rMS-RPBEl predicts that CdInLiSe$_3$ [Cm] has a hole mass (harmonic mean over directions) of 0.456 m_e. PBEsol gives the (100) surface of Al5P2As3 [C2] (8.8 Å film) a surface energy of 1.47 J/m2. MACE-MPA-0 (machine-learned potential) gives GaLaPd$_4$ [Cmmm] a formation energy of -0.80 eV/atom. PBEsol gives IrIn6Se2S [P1] a formation energy of -0.26 eV/atom. PBEsol gives HgTe$_4$Zn$_3$ [Pmm2] an elastic Debye temperature of 196.4 K. HISS predicts that GeSnTe$_2$ [Cmcm] has a theoretical band gap of 0.00 eV. r2SCAN+SOC gives the (110) facet of AsPdRu [F$\bar{4}$3m] (10.1 Å thick) (remark: doubtful: it includes the strain energy of another functional's geometry) a surface energy of 1.48 J/m2. r2SCAN+rVV10 gives the (001) facet of TiV$_3$ [Cmcm] (10.5 Å thick) a surface energy of 2.58 J/m2. LDA gives the (100) facet of Cu$_2$MgMnS$_4$ [I$\bar{4}$2m] (8.0 Å thick) a largest spin moment on one atom of 4.175 μB. r2SCAN+SOC predicts that a bismuth atom occupying a titanium lattice site in C$_5$MoSi$_3$Ti [P3m1] (1 in every 4 substituted) has a density of states within about 0.4 eV of the Fermi level of 0.269 states/eV per atom. HSE06 predicts that a cadmium atom occupying an iron lattice site in AlFeLa$_2$O$_6$ [C2/m] (1 in every 4 substituted) (remark: not the ground state) has a theoretical widest gap near the Fermi level of 1.750 eV, a theoretical gap between filled and empty levels of 1.750 eV and a largest spin moment on one atom of 4.146 μB. vdW-DF-C09 predicts that the (110) facet of HfIrPdSc [F$\bar{4}$3m] (9.2 Å thick) has a work function of 3.55 eV. r2SCAN gives the (100) facet of CrKLiO$_4$ [I$\bar{4}$] (8.3 Å thick) a theoretical band gap of 3.09 eV. HISS gives the (110) facet of GaHf$_5$Mn$_4$ [P4/mmm] (4.5 Å thick) a theoretical band gap of 0.00 eV. DD-r2SCANH predicts that a lead atom occupying a silver lattice site in Ag$_2$F$_6$Mn [C2/m] (1 in every 6 substituted) has a theoretical widest gap near the Fermi level of 1.602 eV, a theoretical gap between filled and empty levels of 0.618 eV, a net spin moment of the cell of 10 μB and a largest spin moment on one atom of 3.334 μB. LDA gives Cs$_2$I$_6$Ta [Fm$\bar{3}$m] a volume of 37.7 Å³/atom. GAM gives a tantalum atom occupying a zirconium lattice site (next to 1 B and 5 N) in BN$_4$Zr$_5$ [I4/m] (1 in every 15 substituted) a substitution energy of 1.41 eV. TM gives a palladium atom occupying an indium lattice site (3-fold site) in In$_3$Se$_4$ [R$\bar{3}$m] (1 in every 12 substituted) a density of states within about 0.4 eV of the Fermi level of 0.213 states/eV per atom. HISS gives a titanium atom occupying a scandium lattice site (next to 3 In, 3 Sb and 2 Sc) in In$_3$Sb$_3$Sc$_{10}$ [P$\bar{6}$2m] (1 in every 20 substituted) a density of states within about 0.4 eV of the Fermi level of 0.400 states/eV per atom, a spin polarisation near the Fermi level of 6.76 %, a net spin moment of the cell of 4.521 μB and a largest spin moment on one atom of 1.555 μB. r2SCAN gives the (010) surface of BaPd2Al5 [Immm] (11.0 Å film) a density of states within about 0.2 eV of the Fermi level of 0.404 states/eV per atom. r2SCAN+rVV10 gives a 2D slab of InSbSn$_2$Te$_5$ [Cmc2$_1$] (1-layer slab) an ionization energy of 4.73 eV. MACE-MPA-0+D3(BJ) (machine-learned potential) gives a neutral tellurium vacancy (site 1 of 2) in GaIn$_3$Se$_2$Te$_2$ [R3m] (32-atom supercell, referenced to the pure elements) a formation energy of 1.59 eV. HSE06 gives the (110) facet of AlPtRuTi [P4mm] (6.6 Å thick) a work function of 4.80 eV. r2SCAN gives Ga$_3$InN$_2$Sb$_2$ [Cm] a shortest distance between two atoms of 1.961 Å.